DFT results

WSnSe2Te2 [P3m1] | GGA-PBE (remark: doubtful: it includes the strain energy of another functional's geometry) | formation energy -0.07 eV/atom